[r2SCAN meta-GGA] layered hexagonal (held flat) Al0.75Sc0.25N with O on 6.25% of the anion sites and compensating vacancies on 2.08% of the cation sites, clamped to the wurtzite phase's (0001) plane at +3% biaxial strain, one quasi-random Al35Sc12N45O3 cell (remark: not checked against measurements): a lattice parameter = 3.322 angstrom, lattice constant c = 4.339 angstrom
[optB88-vdW//rev-vdW-DF2] CH₃* on O-precovered Ru(0001), 5.9 O nm⁻², 1.02 nm² surface supercell (remark: the same calculation in rev-vdW-DF2 missed its lab check on clean surfaces): adsorption energy E_ads (negative = bound) = -2.00 eV, ΔE_ads relative to the clean surface (positive = weaker adsorption) = 0.33 eV
[RPBE//rev-vdW-DF2] the reaction SiCl4* → SiCl3* + Cl* on Si-terminated TaSi2(10-12) precovered with 15.7 F per nm², 1.53 nm² cell (remark: the surface itself rearranges; the layer rearranges into a lower form than its reference; the layer has a lower arrangement that the search missed; the barrier may be far too high, as the path may not begin at the reactant's lowest pose; counts from the reactant's rearranged layer; the top may be too high, as its layer is in a higher form than the reactant's; the search may have missed a lower arrangement of the layer; may include a further rebuilding of the surface; the reactant is unbound in this method, so this means little): barrier height from the adsorbed reactant to the transition state = 3.05 eV
[HISS] cubic Sc2O3 [Ia-3], vacancy of Sc, on the Sc site with 6 O neighbours at a mean 2.12 Å, net spin 1 μB at charge 0 and 0 μB at charge -1 (remark: one charge is never the lowest (negative U)): mass-weighted structural difference ΔQ = (Σ mi ΔR_i²)^½ between charge states 0 and -1 = 2.18 amu^½ Å, ΔR_max between charge states 0 and -1 = 0.12 angstrom
[rev-vdW-DF2 on r2SCAN+rVV10 geometries] Si-rich hydrogenated amorphous silicon nitride (a-SiN:H, 13 at.% H, Si₅₂N₅₆H₁₆ supercell), reaction Si-H + HCl → Si-Cl + H2 of one molecule with one Si-H bond, one typical 1.48 Å Si–H bond, bonded neighbours: 1 H and 3 N for the target Si, 1 Si for the outgoing H (remark: the same calculation in r2SCAN+rVV10 missed its lab check on reaction energies; the glass is a bond-switching model): net reaction energy (zero at infinitely separated molecule and glass, byproduct evolved as free gas, exothermic negative) = -0.83 eV
[G0W0@ωB97X-D3(BJ)//ωB97X-D3(BJ)] gaseous IrClBr3, name: tribromochloroiridium (remark: not checked against measurements; a ground state's spin is unsure): binding energy of the occupied level numbered 1 from the HOMO, degenerate sets counted once = 9.4 eV, binding energy of the occupied level numbered 2 from the HOMO, degenerate sets counted once = 9.7 eV, binding energy of the occupied level numbered 3 from the HOMO, degenerate sets counted once = 9.9 eV, binding energy of the occupied level numbered 4 from the HOMO, degenerate sets counted once = 10.8 eV, binding energy of the occupied level numbered 5 from the HOMO, degenerate sets counted once = 11.1 eV, binding energy of the occupied level numbered 6 from the HOMO, degenerate sets counted once = 11.8 eV
[TASK on r2SCAN geometries] MgZnO₂(Pmc21):Nb_Mg 12.5%, 2.6×10²¹ cm⁻³, atomically ordered alloy, neutral dopants on a regular lattice, r2SCAN cell of the dopant-free crystal, SOC off (remark: not checked against measurements): EF − E_CBM of the pure host at equal electron concentration with a homogeneous compensating background charge = 1.511 eV
[r2SCAN ΔSCF] MgO [Fm-3m], Ga on Mg's site next to Sc on Mg's site, charge 0, atom: Ga with 6 O at 2.13 to 2.47 Å, part of the defect (remark: such values missed their lab check, which had only other elements): Ga 2p XPS chemical shift vs. Ga on the Mg site (q = +1) = -2.13 eV, initial-state component of the Ga 2p XPS chemical shift, referenced to gallium substituting for magnesium in the +1 charge state = -1.52 eV, final-state contribution to the Ga 2p core-level shift relative to Ga on the Mg site in charge state +1 = -0.61 eV
[DD-r2SCAN + one-dimensional multiphonon theory with HSE06 coupling] beta-gallium sesquioxide [C2/m], vacancy-C pair (VO–CO), O sites: CN = 4 to Ga, d_avg = 2.01 Å, and CN = 3 to Ga, d_avg = 1.87 Å, M = 1 μB (q = +3), 0 μB (q = +2) (remark: one charge is never the lowest (negative U); the pair isn't bound at some charges; other routes probably dominate; depends on where the coupling is taken; such values missed their lab check badly, and real capture can be far faster): electron trapping cross-section at 300 K, direct multiphonon mechanism, trap charge +3 before capture = 8.7e-24 cm²
[HSE06//r2SCAN+rVV10] Ge(100)(2×1)-Cl (one Cl atop each dimer atom) with 6.3 F per nm² substituted for Cl, removal of one surface atom as GeF(g), surface unit cell of 1.28 nm² (remark: not checked against measurements; an upper bound): ΔE_rem (minimum over sites found, any ligands supplied by the surface) = 4.21 eV
[transition-state theory on rev-vdW-DF2//r2SCAN+rVV10] clean Si(001)-(2×1) surface, reaction SiH2Cl2(g) → SiHCl2* + H* (dissociative adsorption) at the two atoms of one dimer (bare Si and bare Si), surface cell area 2.36 nm² (remark: r2SCAN+rVV10 missed its lab check on barriers): log10 k_ads→TS (k in s⁻¹) at 400 °C = 9.4, log10 k_ads→TS (k in s⁻¹) at 600 °C = 10.0
[r2SCAN meta-GGA] O at an interstitial site in amorphous In-Ga-Zn oxide (In:Ga:Zn = 1:1:4 at. ratio) (remark: a learned potential made the glass; not checked against measurements; it may sooner change its charge at some sites; a lower hop is often missed): standard deviation over sites of the lowest single-hop barrier (charge -2, the spare oxide ion moves on) = 0.19 eV
[r2SCAN meta-GGA] amorphous Ga-Zn oxide (Ga:Zn = 1:2), Zn atom (bonded to 5 O; to 4 O without the defect; 2.37 Å from the defect) at interstitial H (charge +1; as a hydroxyl; nearest metals Zn at 2.4 Å, Zn at 2.4 Å, Zn at 2.4 Å, Ga at 2.6 Å and Zn at 2.8 Å) (remark: not checked against measurements; a learned potential made the glass; includes a lasting rearrangement of the glass; without the cell's charged background, about 0.2 eV higher per unit of positive charge; with the core hole its sign may differ): initial-state Zn 1s core-level binding energy shift relative to the Zn average in the defect-free film = -0.93 eV, initial-state ΔBE(Zn 1s) vs. the same atom without the defect = -0.15 eV
[optB88-vdW//rev-vdW-DF2] cyclo[CH₂CH₂CH₂CH₂CHCH]* → cyclo[CH₂CH₂CH₂CHCHCH]* + H* on Pt(111) (remark: the same calculation in rev-vdW-DF2 missed its lab check): barrier height from the adsorbed reactant to the transition state = 0.68 eV, apparent activation energy relative to the gas-phase reactant = -0.84 eV
[ωB97M-V/SMD//B3LYP-D4] the aqueous cleavage of the Si-Si bond of Si(OH)3-SiH2CH3 (a cluster model of carbon-doped silicon) by HF, 3 further explicit waters, etchant at 1 mol/L, associative path (remark: this method missed its lab check): gas-phase electronic contribution to ΔG‡ at 25 °C = 84.2 kJ/mol, continuum solvation contribution to ΔG‡ at 25 °C = -36.0 kJ/mol, zero-point vibrational energy (ZPVE) contribution to the Gibbs energy of activation at 25 °C = 4.2 kJ/mol, thermal enthalpy contribution to the Gibbs free energy of activation at 25 °C = -1.1 kJ/mol, −TΔ‡S (25 °C) = 51.1 kJ/mol
[r2SCAN+rVV10] isolated In adatom at the B-type step (triangular microfacet) on Ag(111) (remark: this method missed its lab check on metal adatoms): step-foot adsorption energy, E_ads = E(slab+atom) − E(slab) − E(atom) = -3.134 eV
[PBEsol on HSE06 geometries] cubic yttrium sesquioxide [Ia-3], Ge-F pair (GeY–FO), charge -1, spin 1/2, on the Y site with 6 O at a mean 2.28 Å, about C1 symmetry, nucleus: Y with 6 O at 2.28 to 2.32 Å, 3.29 Å from the atom with the most spin (remark: the isotropic part lacks core polarization): ⁸⁹Y isotropic hyperfine coupling constant = -1.84 MHz, axial component b of the ⁸⁹Y hyperfine tensor (where A∥ = a + 2b) = -0.79 MHz
[ωB97X-D3(BJ)] activated complex of the gas-phase ligand exchange Ga(C₂H₅)₃ + SiH₃N(CH₃)₂ → Ga(N(CH₃)₂)(C₂H₅)₂ + SiH₃CH₂CH₃, singlet-state reaction: imaginary frequency ν‡ (absolute value) = 264 1/cm, r(Ga–Si) for the extra bond linking the two reactants = 2.69 angstrom, Mayer bond order for the additional inter-reactant Ga-Si bond = 0.16, Hirshfeld fragment charge (first reactant) = 0.05 e
[r2SCAN ΔSCF on r2SCAN+rVV10 geometries] hydroxylated wurtzite ZnO(0001), with 5.6 bridging OH per nm², surface Zn atom (bonded to 4 O; 1.3 Å below the adsorbate-free surface's top heavy atom; one of 2 alike) beside reacted iPrOH (split into C3H7O (on Zn) and H (on O)), coverage 0.92 per nm² (remark: the slab has an unscreened polarization field; the slab's own field lowers the top's lines by roughly 0.2 eV against the substrate's; its calibration, in a metal, may not carry over; other products may be lower): Zn 2p3/2 BE (vs. E_vac of the adsorbate-free surface, one-point calibration to experiment) = 1024.71 eV
[HSE06 on r2SCAN+rVV10 geometries] nonpolar Pbcn phase of Hf₀.₅Zr₀.₅O₂ with 6.25% cation-site Sc and 3.12% anion-site Cl substitution, no applied stress, one SQS realization with cell contents Hf₁₅Zr₁₅Sc₂O₆₂Cl₂ (remark: not checked against measurements): energy difference from the polar Pca2_1 phase, E − E(Pca2_1) = -11.4 meV per formula unit
[r2SCAN meta-GGA] zinc-blende ZnS [F-43m], interstitial He (Heᵢ) diffusion, path: the lowest for long-range travel, charge 0 (remark: not checked against measurements): migration energy barrier = 0.71 eV, activation volume for migration (positive when the barrier increases with pressure) = 2.5 Å3, slope of migration energy vs. tensile biaxial strain in the (001) plane = -10 meV/%, lower limit over orientations of the slope of hopping barrier versus tensile strain, uniaxial loading along [110] = -21 meV/%, largest (most positive) strain coefficient of the migration energy among orientations, under uniaxial tension along [110] = 11 meV/%
[CCSD(T)//ωB97X-D3(BJ)] gas-phase dissociative electron attachment e⁻ + IrCp(OH2) → Ir(OH2) + Cp⁻ (remark: not checked against measurements; includes a large, rough spin-orbit shift; a ground state's spin is unsure): Eth (thermochemical, 0 K) = 1.77 eV
[HSE06 on r2SCAN geometries] amorphous indium gallium oxide with an atomic In:Ga ratio of 2:1, In atom (bonded to 6 O; 3.75 Å from the defect) at an O vacancy (charge 0; the missing O was bonded to 2 In and 1 Ga; nearest metals In at 1.6 Å, Ga at 1.7 Å, In at 2.6 Å, In at 3.3 Å and In at 3.6 Å) (remark: such values missed their lab check, which had only other elements; a learned potential made the glass): ¹¹⁵In quadrupole coupling C_Q (eQV_zz/h) = -229 MHz
[PBEsol ΔSCF on r2SCAN+rVV10 geometries] hydroxylated α-Al₂O₃(0001) surface with 15.3 bridging OH groups per nm², N atom (in a molecule with no bond to the surface; bonded to 2 C and Si; accepting an H bond from O) of intact adsorbed SiMe3(NEt2), θ = 0.73 nm⁻² (remark: not checked against measurements): core-level N 1s binding-energy shift (relative to N bonded to 2 C and Si in gaseous SiMe3(NEt2)) = -0.58 eV
[RPBE on r2SCAN geometries] substitutional antimony on an tantalum site in a-Ta₅₀C₂₅N₂₅, average over sites (remark: not checked against measurements; a learned potential made the glass; only 1 site gave a value; sites were chosen for an easy hop of the host's atom): energy barrier for hopping into an adjacent Ta vacancy = 0.61 eV
[HSE06 hybrid DFT] vacancy on the Ga site near the interface of SiO₂ and GaN (1-100), interface 1, 6.3 Å into GaN, 4×N coordination (remark: one site in one model): integrated spin density in charge state -3 = 0.00 Bohr magnetons, minimum N–N distance across the vacancy (q = -3) = 3.46 angstrom
[r2SCAN+rVV10] an α-In2Se3-type monolayer of Ga2Te3, relaxed from a polar start, fourfold metal below and sixfold above (remark: not checked against measurements; the polar form is unstable; another form is lower than the polar one): VBM vs. upper vacuum level (at 0.30 of Γ→M) = -5.375 eV, vacuum-aligned CBM at M (top-side vacuum reference) = -4.966 eV
[RPBE on r2SCAN+rVV10 geometries] a shorted capacitor of wurtzite Ga0.67Sc0.33N (0001) between Hf(0001) electrodes, 8 cation planes thick, ordered alloy with zigzag chains of the rarer cation, hcp Hf strained to fit the film, single domain (remark: the same calculation in HSE06 missed its lab check; an interface reacted; rough, as the potential in the film isn't linear): n-type SBH (polarization away from the interface) = 0.75 eV, conduction-band offset from the electrode Fermi level (P toward the interface) = 1.14 eV, depth of the valence-band maximum below the electrode Fermi level (P away from the interface) = 2.37 eV, hole injection barrier at the electrode to which the polarization points = 1.98 eV
[r2SCAN molecular dynamics] Mo(110), with half a layer of O in threefold hollows (2×1), one impact of a neutral 25 eV Ar atom, incident along the normal, on a line that passes 0.97 Å from Mo 0.1 Å below the top and 1.70 Å from Mo at the top, slab at 0 K, depths below the host's highest atom, negative above it (remark: one trajectory, not a mean): slab KE at t = 148.8 fs = 5.29 eV, slab KE at t = 316.8 fs = 5.07 eV
[r2SCAN meta-GGA] GaAs [F-43m], As on Ga's site at the As core of the Lomer edge dislocation, Burgers vector 1/2⟨110⟩, line along ⟨110⟩, glide plane (001), core structure: 5/7 ring, one defect per 16.0 Å of line (remark: the crystal between the cell's cores is strongly sheared): nearest-neighbor distance of As at the dislocation core, charge state 0 = 2.55 angstrom, net atomic charge of As at the dislocation core from Löwdin population analysis, charge state 0 = 0.18 e, distance from the dislocation core center to the most stable site, q = 0 = 3.2 angstrom, ΔV/V (Voronoi) of its most favorable site in the clean core (q = 0) = 18.9 %
[LAK on r2SCAN geometries] non-crystalline In–Ga–Zn oxide with [In]:[Ga]:[Zn] = 3:2:1, Zn atom (bonded to 4 O; to 5 O without the defect; 3.69 Å from the defect) at an O vacancy (charge 0; the missing O was bonded to 1 In, 2 Ga and 1 Zn; nearest metals In at 1.6 Å, Ga at 1.6 Å, Ga at 2.7 Å, Zn at 3.1 Å and Ga at 3.2 Å) (remark: such values missed their lab check; a learned potential made the glass; the structure isn't a minimum in HSE06): nuclear quadrupole coupling constant C_Q of ⁶⁷Zn = 23.9 MHz
[r2SCAN+rVV10] wurtzite Zn₀.₆₇Mg₀.₃₃O with 8.33% of the anions replaced by S, no applied stress, one SQS realization with cell contents Zn₃₂Mg₁₆O₄₄S₄: density ρ = 4.687 g/cm^3, effective polar phonon frequency perpendicular to c = 426 1/cm, effective polar phonon frequency for E ∥ c = 393 1/cm